Calculated properties

According to r2SCAN+rVV10, amorphous Si82Zn18 oxide (remark: a learned potential made the glass; this method failed its lab check; its conductivities tend to be low) has a Allen-Feldman thermal conductivity (600 K) of 1.02 W/(m K).